Calculated properties

compound & symmetry & case & functional & remark & result \\
\hline
RuFe2Pd & P4/mmm, #123 & ε_biax = -0.8% in the (001) plane & GGA-PBE & doubtful & lattice parameter a 3.025 Å; c-axis length 5.924 Å; mass per unit volume 9.780 g/cm^3; ⟨d_NN⟩ 2.586 Å; minimum distance from Fe to its nearest neighbors 2.571 Å; distance from Fe to its farthest first-shell neighbor 3.071 Å \\
Cu3AgI4 & P-43m, #215 & - & HSE & - & computed band gap 2.51 eV \\
Mg3FeB8 & Cmmm & +1.5% biaxial strain in the (001) plane & GGA-PBE & - & electronic density of states near the Fermi level (within about 0.4 eV) 0.322 states/eV per atom; spin polarization ratio near the Fermi energy -6.26 %; highest spin moment of any atom 1.866 μB; E_strain 4.310 meV/atom; ⟨σ_∥⟩ (tension positive) 4.944 GPa \\
Ge3Sn & P-3m1, #164 & ε_biax = -0.8% in the (0001) plane & SevenNet-l3i5 (machine-learned potential) & without LO-TO splitting & highest-frequency Γ mode without LO–TO splitting 220 1/cm \\